Simulation summary

formula  symmetry  system  experimental value  functional  work function [eV]
hexagonal close-packed Os(101̄1) surface  -  -  Os (P63/mmc): work function = 5.93 eV (thermionic)  r²SCAN  5.3
hexagonal Mo₅N₆(101̄2) surface  P6₃/mcm, no. 193  -  -  r²SCAN  3.9
hexagonal AcGePd(112̄0) surface  P6̄m2, no. 187  -  -  r²SCAN  3.4
orthorhombic CdPt₂Sr₂(011) surface  Immm, no. 71  -  -  GGA-PBE  3.3
tetragonal H₄Hg₂Zr₃(107) surface  I4/mmm, no. 139  -  -  r2SCAN+rVV10  4.3
monoclinic CaSb₂(011) surface  P2₁/m, no. 11  -  -  GGA-PBE  4.3
BaMgGe  P4/nmm  (001) surface  -  GGA-PBE  1.7
hexagonal B₄W(101̄1) surface  P6₃/mmc, no. 194  -  -  r²SCAN  5.1
tetragonal AcGeRh(001) surface  P4/nmm, no. 129  -  -  r²SCAN  2.6
trigonal Ga₃Pt₂(101̄0) surface  P3̄m1, no. 164  -  -  r2SCAN+rVV10  4.6
SrRhGe3  I4mm  (100) surface  -  r²SCAN  3.8
cubic AcTe(211) surface  Pm3̄m, no. 221  -  -  r2SCAN+rVV10  2.6